With HSE06, we obtain for the Ta-Sr pair (Ta_{Zr}–Sr_{Zr}) in monoclinic ZrO2 in #14 (charge 0, spin 1/2, about C1 symmetry, nucleus: O with 2 Zr at 2.04 to 2.10 Å, 1 O at 2.09 Å and 1 Sr at 2.38 Å, with the most spin) (remark: this charge is never the stable one) a ¹⁷O principal hyperfine coupling constant (smallest in magnitude) of 31.4 MHz, an oxygen-17 hyperfine interaction tensor eigenvalue with the middle absolute value of 33.1 MHz, a ¹⁷O HFC principal value A_ii (greatest in magnitude) of -232 MHz and a core correction A_1c to the ¹⁷O Fermi-contact hyperfine coupling of 76.2 MHz.

With HSE06, we obtain for the vacancy-Ti pair (Va_{O}–Ti_{Hf}) in polar orthorhombic HfO2 in #29 (charge +1, spin 1/2, on the O site with 4 Hf at a mean 2.18 Å, about C1 symmetry, nucleus: O with 3 Hf at 2.09 to 2.32 Å and 1 Ti at 2.23 Å, 2.23 Å from the atom with the most spin) (remark: the electron may be partly the host's own) a ¹⁷O principal hyperfine coupling constant (smallest in magnitude) of 0.79 MHz, an oxygen-17 hyperfine interaction tensor eigenvalue with the middle absolute value of 1.27 MHz, a ¹⁷O HFC principal value A_ii (greatest in magnitude) of -4.40 MHz and a core correction A_1c to the ¹⁷O Fermi-contact hyperfine coupling of 0.56 MHz.

With HSE06, we obtain for Cr substituting for Al in alpha-Al2O3 (charge +1, spin 1, about C1 symmetry, nucleus: O with 1 Cr at 1.85 Å and 3 Al at 1.89 to 2.03 Å, 1.85 Å from the atom with the most spin) a ¹⁷O principal hyperfine coupling constant (smallest in magnitude) of -3.74 MHz, an oxygen-17 hyperfine interaction tensor eigenvalue with the middle absolute value of 4.88 MHz, a ¹⁷O HFC principal value A_ii (greatest in magnitude) of 7.53 MHz and a core correction A_1c to the ¹⁷O Fermi-contact hyperfine coupling of -0.22 MHz.

Calculations on the Li-Zr pair (Li_{i}–Zr_{Si}) in alpha-quartz SiO2 in #154 (charge 0, spin 1/2, about C2 symmetry, nucleus: O with 2 Si at 1.60 to 1.62 Å, 3.86 Å from the atom with the most spin, mean of 2 alike) with HSE06 yield a ¹⁷O principal hyperfine coupling constant (smallest in magnitude) of -1.72 MHz, an oxygen-17 hyperfine interaction tensor eigenvalue with the middle absolute value of -1.75 MHz, a ¹⁷O HFC principal value A_ii (greatest in magnitude) of -2.36 MHz and a core correction A_1c to the ¹⁷O Fermi-contact hyperfine coupling of 0.02 MHz.

With HSE06, we obtain for La on Zr's site next to interstitial H in HfZrO4 in Pc (polar orthorhombic phase, Hf and Zr in alternate (001) planes, charge +1, spin 1/2, about C1 symmetry, nucleus: O with 1 O at 2.07 Å, 1 Hf at 2.08 Å, 1 Zr at 2.12 Å and 1 La at 2.31 Å, with the most spin) (remark: a lower, rearranged state exists) a ¹⁷O principal hyperfine coupling constant (smallest in magnitude) of 24.7 MHz, an oxygen-17 hyperfine interaction tensor eigenvalue with the middle absolute value of 25.6 MHz, a ¹⁷O HFC principal value A_ii (greatest in magnitude) of -233 MHz and a core correction A_1c to the ¹⁷O Fermi-contact hyperfine coupling of 73.9 MHz.